Computed values

crystal  space group  case  method  remark  result
HfO₂ in the monoclinic P21/c structure with 3.12% O-site vacancies, uncompensated  -  Hf₃₂O₆₂ supercell in its lowest-energy orientation, clamped to the -2% biaxially strained (111) plane of the polar phase  r2SCAN meta-GGA  not checked against measurements; the monoclinic phase is strongly distorted  energy relative to the polar Pca21 film -3.4 meV per formula unit
Sn + La system (two neutral atoms in free space)  -  most stable electronic state found, E = 0 for the dissociated atoms  scalar-relativistic MP2  not checked against measurements  interaction energy (1.6 Å apart) 31.83 eV; interaction energy (2.2 Å apart) 0.919 eV; interaction energy (2.4 Å apart) -1.121 eV; interaction energy (2.6 Å apart) -2.116 eV
e + ZrCl₂Br₂ → Cl + ZrClBr₂+ + 2e (dissociative ionization, gas phase)  -  -  CCSD(T)//ωB97X-D3(BJ)  not checked against measurements  thermochemical threshold energy at 0 K 12.63 eV
gaseous GaCl(OMe)  -  name: chloro(methoxo)gallium  binary-encounter-Bethe (BEB) theory on Hartree-Fock orbitals with an ωB97M-V threshold  not checked against measurements  total electron-impact ionization cross section at 10 eV 0.105 Å²; total electron-impact ionization cross section at 12 eV 0.290 Å²; total electron-impact ionization cross section at 15 eV 1.34 Å²; total electron-impact ionization cross section at 20 eV 3.52 Å²; total electron-impact ionization cross section at 30 eV 6.65 Å²; total electron-impact ionization cross section at 50 eV 9.38 Å²
Ru replacing Al at the coincidence interface between RuAl(110) and Ti(0001)  -  1 antisite/1.26 nm², supercell matching 10:18 surface cells, rotation θ = 5.3°, ε(Ti) = -2.2%, -4.2%  DFT (PBEsol)  the same calculation in r2SCAN missed its lab check; an idealized interface, with no sites tried inside the Ti; a lower structure may exist; a lower, rearranged form isn't counted; the conductor would break within itself first  Rice-Wang change in the work of separation per antisite atom (negative if embrittling) (antisite atom on the Ti fracture surface) 1.74 eV
pristine Cu(111) surface  -  etch step HF(g) → F (on 3 Cu) + H (on 3 Cu) (HF breaking its H-F bond), 0.88 nm² surface cell  RPBE//r2SCAN+rVV10  not checked against measurements  adsorption energy before reaction (negative if bound) 0.01 eV; reaction energy (from the separated reactants to the product) 0.22 eV
orthorhombic Al₂Ti  No. 65  Ti vacancy (V_Ti), a < b setting  r2SCAN + transition-state theory with r2SCAN vibrations  this method missed its lab check on diffusion in compounds; uses lower magnetic states in which it wasn't relaxed  log10 of the defect's own diffusion coefficient in cm²/s at 300 °C (along a) -22.3
S_i (within the layer) in free-standing single-layer TiS₃  -  -  HSE06 hybrid DFT  a charge is only barely stable  most stable charge with Fermi level in mid gap 0.00 e; highest stable charge 1 e; lowest stable charge 0.00 e
GaSb  -  Er substituting for Ga (Er_Ga), Δμ_i = 0 for all elements, relative to the elemental phases  HSE06 hybrid DFT  an unsure finite-size correction; the guest's 4f shell is frozen; not checked against measurements  formation energy with Fermi level in mid gap 0.18 eV; most stable charge with Fermi level in mid gap 0.00 e; formation energy with Fermi level at valence band top (charge 0) 0.18 eV
m-HfO₂ (010) slab in vacuum (P21/c, 6 cation layers)  -  after adsorption of 4 H₂O per 26 Å² on each of the two surfaces  r2SCAN+rVV10  not checked against measurements  mean bond length in cation layer 1 (counted from the surface, mean of both faces) 2.120 Å; mean bond length in cation layer 2 (counted from the surface, mean of both faces) 2.126 Å; mean bond length in cation layer 3 (counted from the surface, mean of both faces) 2.125 Å
anatase TiO2  -  (001) film strained 50% of the way to the lattice of SrVO3, space group I41/amd  DFT-LDA  not checked against measurements  computed band gap 2.06 eV
the reaction CH3CH2OH* + Cl* → CH3CH2O* + HCl* on Ir(111)  -  -  r2SCAN+rVV10//rev-vdW-DF2  not checked against measurements  reaction energy (each species adsorbed separately) 1.38 eV
β-Si3N4(0001) with 6.0 NH2 and 6.0 NH per nm²  -  etch step (*N)2(*NH)SiF + H(g) → (*N)2SiF• + *NH2 (H• breaking the Si-N back bond (to *NH), from the N side), 1.50 nm² cell  RPBE//r2SCAN+rVV10  not checked against measurements  adsorption energy before reaction (negative if bound) 0.11 eV
clean TiN(100) surface  -  reaction Mo(NtBu)2(NMe2)2 → Mo(NtBu)2(NMe2)* + NMe2* (Mo(NtBu)2(NMe2)2 = bis(tert-butylimido)bis(dimethylamido)molybdenum) at a full inhibitor layer of ethanol (bound by EtOH → C2H5O* + ½ H2; 6.7 per nm²), A = 1.78 nm², P = 10 Pa  transition-state theory on optB88-vdW//r2SCAN+rVV10  not checked against measurements; from a constrained structure, not a true saddle; the final products' energy is unknown; with estimated vibrations  log10 of the net rate per site in s⁻¹, ignoring competing reactions (150 °C) -46.7; log10 of the net rate per site in s⁻¹, ignoring competing reactions (250 °C) -39.2; log10 of the net rate per site in s⁻¹, ignoring competing reactions (350 °C) -34.1
the reaction HCO* → CO* + H* on Si-terminated CoSi2(111)  -  -  r2SCAN+rVV10//rev-vdW-DF2  the same calculation in rev-vdW-DF2 missed its lab check  activation barrier from the adsorbed reactant 1.12 eV
amorphous Ga-Zn oxide (Ga:Zn = 2:1)  -  Zn atom (bonded to 3 O at 1.86 to 1.98 Å), defect-free, quenched sample 1  HSE06 on r2SCAN geometries  such values missed their lab check; a learned potential made the glass  quadrupole coupling C_Q of ⁶⁷Zn 46.8 MHz
Al/Cu-terminated Pmmn Cu3Al(010) with a flat, clean surface  -  primitive surface cell, with the a axis shorter than b  r2SCAN meta-GGA  -  relaxation of the top interlayer spacing (negative if it contracts) -9.0 %
amorphous In-Ga-Zn oxide (In:Ga:Zn = 2:1:2)  -  O atom (neighbours Zn at 1.97 Å (which has 4 O), In at 2.13 Å (6 O), Zn at 2.13 Å (4 O), In at 2.15 Å (5 O); 2.89 Å from the defect) at an O vacancy (charge +2; the missing O was bonded to 2 Ga and 1 Zn; nearest metals Zn at 2.1 Å, Ga at 2.3 Å, Ga at 2.8 Å, Zn at 3.1 Å and In at 3.1 Å)  r2SCAN meta-GGA  not checked against measurements; a learned potential made the glass; without the cell's charged background, about 0.2 eV higher per unit of positive charge; with the core hole its sign may differ  initial-state O 1s binding-energy shift (relative to its element's mean in the defect-free film) -0.34 eV; initial-state O 1s binding-energy shift (relative to the same atom without the defect) -0.41 eV
gaseous SF2  -  name: sulfur difluoride  CCSD(T)//ωB97X-D3(BJ)  not checked against measurements  vertical ionization energy 10.29 eV; anion vertical detachment energy 3.20 eV
CH₃CH₂CH₃* → CH₃CH₂CH₂* + H* on the Si/Ti-terminated C54-TiSi₂(131) surface (lattice parameters a < b < c)  -  -  RPBE//rev-vdW-DF2  not checked against measurements  reaction energy (each species adsorbed separately) 0.54 eV
atomic C adsorbed on Hf/N-terminated HfN(100)  -  -  RPBE//rev-vdW-DF2  the same calculation in rev-vdW-DF2 missed its lab check; the program warned about an electronic state  formation energy (against CH4(g) and H2(g)) 2.94 eV
diamond cubic Si  Fd-3m  Al on Si's site next to N on Si's site, charge -1, spin 1/2, about Cs symmetry, nucleus: Al with 1 N at 1.95 Å and 3 Si at 2.45 to 2.50 Å, part of the defect, 3.67 Å from the atom with the most spin  DD-PBE0 on HSE06 geometries  -  quadrupole coupling eQVzz/h of ²⁷Al -3.05 MHz; net spin on the atom (in its Voronoi cell) 0.013 electrons
alpha-quartz SiO₂  -  C-F pair (C_Si–F_O), charge 0, spin 1/2, about C1 symmetry, nucleus: Si with 4 O at 1.61 to 1.64 Å, 2.67 Å from the atom with the most spin  HSE06 hybrid DFT  the isotropic part lacks core polarization  isotropic ²⁹Si hyperfine coupling a -16.2 MHz; axial ²⁹Si hyperfine coupling b (A∥ = a + 2b) -2.03 MHz
dissociative electron ionisation of an isolated IrOBr₄ molecule giving neutral IrOBr₃, Br⁺ and 2 outgoing electrons  -  -  ωB97M-V//ωB97X-D3(BJ)  not checked against measurements  thermochemical threshold energy at 0 K 12.46 eV
SiH₂SiH₂* dissociation to 2 SiH₂* on the Si termination of Mo₅Si₃(110)  -  -  RPBE//rev-vdW-DF2  the saddle has no imaginary mode on a rigid slab  activation barrier from the adsorbed reactant 0.36 eV
the reaction SiH4* → SiH3* + H* on Ni-terminated δ-Ni2Si(100) (axes b < a < c)  -  -  r2SCAN+rVV10//rev-vdW-DF2  the same calculation in rev-vdW-DF2 missed its lab check  activation barrier from the adsorbed reactant 0.15 eV; energy of the transition state relative to the gas-phase reactant -1.86 eV
amorphous Al₂O₃ with 7.2 OH/nm²  -  band of the bend of OH bonded to three Al (the higher in wavenumber of 2 such; one mode per cell), cell area 1.1 nm²  DFT (PBEsol)  not checked against measurements; one small patch, and a learned potential made the glass  infrared intensity (per cell, field normal to the surface) 0.4 km/mol
the gas-phase reaction Ge(SiH3)Cl3 → Ge(SiH3)Cl2 + Cl  -  -  a collision-limit estimate on r2SCAN-D4//PBE0-D3(BJ)  not checked against measurements  log10 of an upper bound on the high-pressure rate constant in s⁻¹ (200 °C) -23.1; log10 of an upper bound on the high-pressure rate constant in s⁻¹ (300 °C) -16.0; log10 of an upper bound on the high-pressure rate constant in s⁻¹ (400 °C) -11.0
interstitial H near the interface of amorphous Al2O3 on β-Ga2O3(-201)  -  4.0 Å into the β-Ga2O3 from interface 2, bonded to 1 O at charge +1, bonded to 2 Ga at charge -1, Fermi level at the VBM of β-Ga2O3, against H2 molecules  HISS  one site in one model; not checked against measurements  formation energy (charge +1) -3.96 eV; formation energy (charge -1) 6.18 eV
IrAl  Pm-3m  free-standing 0.81 nm diameter [111] nanowire, 20 atoms per repeat, as Al10Ir10  r2SCAN meta-GGA  -  mean change in bond length on relaxing from the ideal cut -1.6 %; largest distance between nuclei across the wire 7.1 Å
B1-phase AlN with Sc occupying 33.3% of cation sites  -  zero external stress, random alloy modelled by one Al₃₂Sc₁₆N₄₈ SQS  HSE06 on r2SCAN+rVV10 geometries  the same calculation in r2SCAN+rVV10 missed its lab check  energy relative to the wurtzite phase 124.7 meV per formula unit
Hf₀.₅Zr₀.₅O₂:Ge (Pca2₁, Ge on 9.38% of cation sites)  -  σ = 0, Zr₁₅Hf₁₄Ge₃O₆₄ SQS (one configuration), monodomain, direction 1 = longest axis, direction 3 = +P defined from the fluorite structure  DFT (PBEsol)  not checked against measurements  elastic constant C44 74 GPa; elastic constant C55 51 GPa; elastic constant C66 98 GPa